DFT results

non-crystalline NiAuP (atomic ratio Ni:Au:P = 44:31:25) | r2SCAN (remark: a learned potential made the glass; the alloy has partly unmixed) | harmonic heat capacity (500 K) 0.256 J/(g K) | harmonic heat capacity (600 K) 0.258 J/(g K)